Computed values

the reaction CCC* → C2* + C* on Ru(10-15) precovered with 14.8 O per nm², 1.35 nm² cell
functional: optB88-vdW//rev-vdW-DF2
remark: not checked against measurements; the surface itself rearranges; the layer rearranges into a higher form than its reference, and a lower one may exist; the search may have missed a lower arrangement of the layer
reaction energy (each species adsorbed separately): -0.33 eV